Calculated properties

When MoRbCl6 (R-3m) is calculated with GGA-PBEsol, the calculated band gap is 0.00 eV.
When the (11-20) surface of YAlCO (R-3m) (8.6 Å film) is calculated with HSE, the calculated band gap is 1.50 eV.
We ran GGA-PBEsol on Ti5Fe4Ga (P4/mmm) and found that its calculated band gap is 0.00 eV.
We ran HSE on Cu4Au2Pt3(100) surface (C2/m) (12.0-Å-thick slab) and found that its calculated band gap is 0.00 eV.
When Cu2BaTe2(010) surface (Pnma) (8.8-Å-thick slab) is calculated with HSE, the calculated band gap is 1.95 eV.
We ran HSE on a (100)-oriented slab of NiPt2W (approximately 10 Å in thickness, {110}-oriented in the parent tetragonal frame, cobalt in place of the outermost nickel) and found that its calculated band gap is 0.00 eV.
We ran DFT-LDA on Al5Se8(001) surface (F-43m) (10.4-Å-thick slab) and found that its calculated band gap is 0.00 eV.
We ran MS1 on Pt10GeSi4(110) surface (C2/m) (10.7-Å-thick slab) and found that its calculated band gap is 0.00 eV.
When Cu2YLaSi2 (P-3m1) is calculated with HSE, the calculated band gap is 0.00 eV.
We ran mTASK on TeP2O6F2 (P-3) and found that its calculated band gap is 5.21 eV.
When AuCaP(11-20) surface (P6_3/mmc) (8.5-Å-thick slab) is calculated with HSE, the calculated band gap is 1.50 eV.
We ran vdW-DF2 on GaRhZr(10-10) surface (P-62m) (18.7-Å-thick slab) and found that its calculated band gap is 0.00 eV.
We ran HSE on SnCd2Pb2Se5(11-20) surface (R-3m) (8.4-Å-thick slab) and found that its calculated band gap is 1.48 eV.
When V2Y2O7(110) surface (C2/m) (10.7-Å-thick slab) is calculated with HISS (remark: doubtful: the cells may be in different spin or electronic states, so their differences needn't come from the stated change), the calculated band gap is 2.00 eV.
When Nb3TaC2 (Pmn2_1) is calculated with GGA-PBEsol, the calculated band gap is 0.00 eV.
We ran GW (G0W0@r²SCAN) on HfMg2GeO6 (R3) and found that its calculated band gap is 6.61 eV.
When B3AlNAsP2 (Pm) is calculated with GW (G0W0@HSE06), the calculated band gap is 1.21 eV.
When Ga2AlBAs4 (Cm) is calculated with r²SCAN, the calculated band gap is 0.80 eV.
When a (100) film of SrMgPd (about 8 Å thick, with Au for the outermost Pd) is calculated with HISS, the calculated band gap is 0.00 eV.
We ran BLYP on Al2B2N3As (Cm) and found that its calculated band gap is 0.00 eV.
We ran r²SCAN on Al2PdPt8(001) surface (C2/m) (11.9-Å-thick slab) and found that its calculated band gap is 0.00 eV.
When Zn2MgS3(100) surface (Cmc2_1) (11.6-Å-thick slab) is calculated with HSE, the calculated band gap is 4.01 eV.
We ran HSE on the (110) surface of Mn2As2O7 (C2/m) (10.4 Å film) (remark: not the ground state) and found that its calculated band gap is 3.28 eV.
We ran HSE06+D3 on a sheet of Mo2S3Te (P2/m) (1 layer) and found that its calculated band gap is 2.04 eV.